r²SCAN predicts that Ac2NiCoO6 (space group Fm-3m) has a theoretical density of 9.36 g/cm3 and a cohesion energy of 5.87 eV/atom.

r²SCAN gives YNbN2 (space group P63/mmc) a theoretical density of 7.16 g/cm3, a formation energy with respect to competing phases of 0 meV atom⁻¹ and a cohesion energy of 6.68 eV/atom.

r²SCAN gives ZnAl2SnN4 (space group I-42m) a theoretical density of 5.16 g/cm3 and a cohesion energy of 4.71 eV/atom.

r²SCAN+rVV10 predicts that ArNi2F6 (space group Fd-3m) has a theoretical density of 3.80 g/cm3, a formation energy with respect to competing phases of 36 meV atom⁻¹, a cohesion energy of 3.42 eV/atom and a density of states at the Fermi energy of 0.22 per eV per atom.

r²SCAN+rVV10 gives Lu3Au3Sb4 (space group I-43d) a theoretical density of 11.51 g/cm3, a formation energy with respect to competing phases of -17 meV atom⁻¹ and a cohesion energy of 4.44 eV/atom.

r²SCAN gives TiRh6B3 (space group P63mc) a theoretical density of 9.83 g/cm3, a formation energy with respect to competing phases of 47 meV atom⁻¹, a cohesion energy of 6.10 eV/atom and a density of states at the Fermi energy of 0.74 per eV per atom.

r²SCAN+U gives LiCoPO4 (space group Imma) a theoretical density of 4.21 g/cm3 and a formation energy with respect to competing phases of 66 meV atom⁻¹.

r²SCAN gives NaHgTlBi (space group Pmmm) a theoretical density of 9.65 g/cm3, a formation energy with respect to competing phases of 66 meV atom⁻¹, a cohesion energy of 1.62 eV/atom and a density of states at the Fermi energy of 0.38 per eV per atom.

r²SCAN predicts that hexagonal Na3Bi (space group P63/mmc) has a theoretical density of 3.75 g/cm3 and a cohesion energy of 1.89 eV/atom. As measured, it has a density of 3.7 g/cm³ (X-ray density).

r²SCAN gives CsCuF4 (space group I4/mcm) a theoretical density of 4.81 g/cm3, a formation energy with respect to competing phases of -22 meV atom⁻¹ and a cohesion energy of 3.55 eV/atom.

r²SCAN predicts that Hf2TiB6 (space group P63/mmc) has a theoretical density of 9.15 g/cm3, a formation energy with respect to competing phases of 22 meV atom⁻¹, a cohesion energy of 7.12 eV/atom and a density of states at the Fermi energy of 0.10 per eV per atom.

r²SCAN+U gives SrFe3O4 (space group Pm-3n) a theoretical density of 5.33 g/cm3 and a formation energy with respect to competing phases of 100 meV atom⁻¹.

r²SCAN+U gives Rb5Ni2Au3O10 (space group P1) a theoretical density of 4.92 g/cm3 and a formation energy with respect to competing phases of 42 meV atom⁻¹.

r²SCAN+U gives Cs2VO3 (space group Cmcm) a theoretical density of 5.21 g/cm3 and a formation energy with respect to competing phases of 50 meV atom⁻¹.

PBE gives LiTcO4 (space group P63mc) a theoretical density of 1.83 g/cm3, a formation energy with respect to competing phases of -192 meV atom⁻¹ and a cohesion energy of 5.24 eV/atom.

r²SCAN gives CaTb3MgSi3 (space group P-31m) a theoretical density of 5.39 g/cm3, a formation energy with respect to competing phases of 118 meV atom⁻¹ and a density of states at the Fermi energy of 0.19 per eV per atom.

r²SCAN+rVV10 predicts that Li2SnF6 (space group R-3) has a theoretical density of 3.90 g/cm3, a formation energy with respect to competing phases of 108 meV atom⁻¹ and a cohesion energy of 4.26 eV/atom.

PBE gives B2 HfCo a theoretical density of 12.39 g/cm3, a cohesion energy of 6.10 eV/atom and a density of states at the Fermi energy of 0.62 per eV per atom.

PBE gives CeMg3Al5 (space group Imma) a theoretical density of 3.15 g/cm3, a formation energy with respect to competing phases of 45 meV atom⁻¹, a cohesion energy of 3.04 eV/atom and a density of states at the Fermi energy of 0.95 per eV per atom.

r²SCAN+rVV10 gives PbBiO2I2 (space group P4/mmm) a theoretical density of 7.40 g/cm3, a formation energy with respect to competing phases of 58 meV atom⁻¹ and a cohesion energy of 3.37 eV/atom.

r²SCAN gives BaMnAs2 (space group Pmm2) a theoretical density of 5.48 g/cm3, a formation energy with respect to competing phases of 41 meV atom⁻¹, a cohesion energy of 3.70 eV/atom and a density of states at the Fermi energy of 0.10 per eV per atom.

r²SCAN+rVV10 predicts that IrTe6F3 (space group R-3c) has a theoretical density of 6.37 g/cm3, a formation energy with respect to competing phases of 150 meV atom⁻¹ and a cohesion energy of 3.34 eV/atom.

PBE gives La2HSe2Cl (space group Ibam) a theoretical density of 5.61 g/cm3, a formation energy with respect to competing phases of 110 meV atom⁻¹ and a cohesion energy of 4.67 eV/atom.

r²SCAN predicts that YAu2 (space group P6/mmm) has a theoretical density of 12.34 g/cm3, a cohesion energy of 4.48 eV/atom and a density of states at the Fermi energy of 0.60 per eV per atom.

r²SCAN predicts that (NH4)2NaFeF6 (space group Fm-3m) has a theoretical density of 2.46 g/cm3 and a cohesion energy of 3.74 eV/atom.

HSEsol predicts that BaCu2As2 (space group I4/mmm) has a theoretical density of 7.09 g/cm3 and a formation energy with respect to competing phases of 1 meV atom⁻¹.

r²SCAN+U gives Na2FeO3 (space group Cmc21) a theoretical density of 3.41 g/cm3.

r²SCAN predicts that CoPd (space group I41/amd) has a theoretical density of 10.42 g/cm3, a formation energy with respect to competing phases of 75 meV atom⁻¹, a cohesion energy of 4.36 eV/atom and a density of states at the Fermi energy of 0.71 per eV per atom.

r²SCAN predicts that LiPN2 (space group Pna21) has a theoretical density of 2.94 g/cm3 and a cohesion energy of 4.60 eV/atom.

r²SCAN+rVV10 gives Cs2Hg3I8 (space group Cm) a theoretical density of 5.39 g/cm3, a formation energy with respect to competing phases of -2 meV atom⁻¹ and a cohesion energy of 1.99 eV/atom. Experiment gives it a density of 5.14 g/cm³ (single crystal).

r²SCAN predicts that La3Al (space group R-3m) has a theoretical density of 5.93 g/cm3, a cohesion energy of 4.08 eV/atom and a density of states at the Fermi energy of 1.144 per eV per atom. In the lab, La3Al (hexagonal, P63/mmc) shows a density of 5.971 g/cm³ (X-ray density).

PBE predicts that BaFeSb2 (space group P4/nmm) has a theoretical density of 6.19 g/cm3, a formation energy with respect to competing phases of 111 meV atom⁻¹, a cohesion energy of 3.49 eV/atom and a density of states at the Fermi energy of 0.19 per eV per atom.